gas-phase dissociative ionization e⁻ + Ti(NMe2)4 → Ti(NMe2)3 + NMe2⁺ (rearranged) + 2 e⁻ by r²SCAN-D4//ωB97X-D3(BJ) (remark: not checked against measurements) → thermochemical threshold at 0 K 9.32 eV
elementary step AlHCl2* → AlCl2* + H* on the Al/Cu-terminated θ-CuAl2(101) surface by rev-vdW-DF2 (remark: this method puts whole depositions too far uphill) → ΔE<sub>rxn</sub> (species adsorbed separately) -0.14 eV
OH-terminated α-cristobalite SiO<sub>2</sub>(101) with 4.9 OH nm⁻² as single silanols, reaction O-Zr(C5H5)(NMe2)(OH)* + H2O → O-Zr(C5H5)(OH)2* + HNMe2 (co-reactant's ligand exchange; following O-H* + ZrCp(NMe2)3 → O-Zr(C5H5)(NMe2)2* + HNMe2 and then O-Zr(C5H5)(NMe2)2* + H2O → O-Zr(C5H5)(NMe2)(OH)* + HNMe2; the grafted Zr is bonded to one O of the surface), lateral cell size 1.63 nm² by r²SCAN+rVV10 (remark: this method missed its lab check on barriers) → E<sub>act</sub> (adsorbed reactants → TS) 0.39 eV, TS energy relative to isolated reactants -0.39 eV, reverse energy barrier from the product state before desorption 1.00 eV, overall E<sub>a</sub> (max. rise from any state to a later state, incl. desorption) 0.86 eV
a single F adatom on monolayer MoTe2 by transition-state theory on rev-vdW-DF2 with r²SCAN+rVV10's prefactor (remark: the same calculation in r2SCAN+rVV10 missed its lab check on barriers; only a scale, as the barrier is under 3 kT) → rate constant k<sub>hop</sub>(250 °C) per path, easiest direction 5.8e+11 s⁻¹, rate constant k<sub>hop</sub>(400 °C) per path, easiest direction 1e+12 s⁻¹